ZnIrTaO6 (P42nm) was studied in r2SCAN, where its magnitude of the Ir spin magnetic moment with spin-orbit coupling equals 0.66 μB.